First-principles data

DFT (r2SCAN) predicts that a neutral In-on-Ga antisite in Cu₂In₃Ga (P4̄m2) (24-atom host supercell) has an average outward breathing displacement of the defect's nearest neighbours of 0.064 Å and a largest host-atom relaxation distance of 0.065 Å.
DFT (r2SCAN) gives a neutral O vacancy (site 2 of 3) in V2O5 (Fdd2) (28-atom cell) an average outward breathing displacement of the defect's nearest neighbours of -0.226 Å and a largest host-atom relaxation distance of 0.511 Å.
hybrid DFT (HSE06) gives a neutral O monovacancy (site 1 of 5) in stillwellite-type LaBSiO₅ (P3₁) (24-atom host supercell) an average outward breathing displacement of the defect's nearest neighbours of -0.214 Å and a largest host-atom relaxation distance of 0.267 Å.
DFT (r2SCAN) gives a neutral As-on-In antisite (site 4 of 7) in In₇PAs₄Sb₂ (P1) (28-atom host supercell) an average outward breathing displacement of the defect's nearest neighbours of -0.018 Å and a largest host-atom relaxation distance of 0.027 Å.